Calculated properties

| Formula | Symmetry | Case | Method | Result |
|---|---|---|---|---|
| intermetallic Ti6SnPb | Pm-3 | (1+1) SL | PBEsol+DMFT | largest screened d-shell local moment in the paramagnetic phase 0.354 μB; maximum instantaneous local moment of a d shell 1.702 μB; quasiparticle mass renormalisation 1.374 |
| intermetallic MgRuZn | Amm2 | - | PBEsol+DMFT | largest screened d-shell local moment in the paramagnetic phase 0.316 μB; maximum instantaneous local moment of a d shell 1.414 μB; quasiparticle mass renormalisation 1.354 |
| intermetallic TaCoNiAl | R-3m | (2+2) SL | PBEsol+DMFT | largest screened d-shell local moment in the paramagnetic phase 0.408 μB; maximum instantaneous local moment of a d shell 1.455 μB; quasiparticle mass renormalisation 1.544 |
| Fe2PtNi3 | P4/mmm | - | PBEsol+DMFT | largest screened d-shell local moment in the paramagnetic phase 2.343 μB; maximum instantaneous local moment of a d shell 2.656 μB |
| intermetallic Au4TiCu | Amm2 | (1+1) SL | PBEsol+DMFT | largest screened d-shell local moment in the paramagnetic phase 0.628 μB; maximum instantaneous local moment of a d shell 1.734 μB; quasiparticle mass renormalisation 1.503 |
| Pd3Cd | P63/mmc | - | PBEsol+DMFT | largest screened d-shell local moment in the paramagnetic phase 0.026 μB; maximum instantaneous local moment of a d shell 0.531 μB; quasiparticle mass renormalisation 1.045 |
| L12 MnNi3 | - | - | PBEsol+DMFT | largest screened d-shell local moment in the paramagnetic phase 3.340 μB; maximum instantaneous local moment of a d shell 3.542 μB |
| intermetallic TaCo4Cu | F-43m | - | PBEsol+DMFT | largest screened d-shell local moment in the paramagnetic phase 0.408 μB; maximum instantaneous local moment of a d shell 1.492 μB; quasiparticle mass renormalisation 1.670 |
| intermetallic RhAuCd2In2 | P4mm | (1+1) SL | PBEsol+DMFT | largest screened d-shell local moment in the paramagnetic phase 0.039 μB; maximum instantaneous local moment of a d shell 1.056 μB; quasiparticle mass renormalisation 1.040 |
| Ta3Fe2 | I4/mmm | - | PBEsol+DMFT | largest screened d-shell local moment in the paramagnetic phase 1.205 μB; maximum instantaneous local moment of a d shell 2.039 μB; quasiparticle mass renormalisation 3.070 |
| L10 NiPt | P4/mmm | - | PBEsol+DMFT | largest screened d-shell local moment in the paramagnetic phase 0.302 μB; maximum instantaneous local moment of a d shell 1.061 μB; quasiparticle mass renormalisation 1.599 |
| Sc6Ru4FeCo | Pmmm | 1 + 1 superlattice | PBEsol+DMFT | largest screened d-shell local moment in the paramagnetic phase 1.364 μB; maximum instantaneous local moment of a d shell 2.031 μB; quasiparticle mass renormalisation 1.863 |
| intermetallic Co4CuAg | P4/mmm | (1+1) SL | PBEsol+DMFT | largest screened d-shell local moment in the paramagnetic phase 1.032 μB; maximum instantaneous local moment of a d shell 1.674 μB; quasiparticle mass renormalisation 2.868 |
| intermetallic Ti3Ag | Pm-3n | - | PBEsol+DMFT | largest screened d-shell local moment in the paramagnetic phase 0.281 μB; maximum instantaneous local moment of a d shell 1.689 μB; quasiparticle mass renormalisation 1.277 |
| intermetallic Fe2Co4AlGa | P4/nmm | (2+2) SL | PBEsol+DMFT | largest screened d-shell local moment in the paramagnetic phase 2.594 μB; maximum instantaneous local moment of a d shell 2.796 μB |
| HfZrNi2Au2Si4 | P-4m2 | (1+1) SL | PBEsol+DMFT | largest screened d-shell local moment in the paramagnetic phase 0.048 μB; maximum instantaneous local moment of a d shell 0.937 μB; quasiparticle mass renormalisation 1.077 |
| MnCu4ZnInGa | P4mm | (2+2) SL | PBEsol+DMFT | largest screened d-shell local moment in the paramagnetic phase 3.410 μB; maximum instantaneous local moment of a d shell 3.565 μB |
| CrMoP2 | P-6m2 | 2 + 2 superlattice | PBEsol+DMFT | largest screened d-shell local moment in the paramagnetic phase 0.348 μB; maximum instantaneous local moment of a d shell 1.961 μB; quasiparticle mass renormalisation 1.286 |
| intermetallic PtPdCo3 | Imm2 | - | PBEsol+DMFT | largest screened d-shell local moment in the paramagnetic phase 1.300 μB; maximum instantaneous local moment of a d shell 1.790 μB; quasiparticle mass renormalisation 2.912 |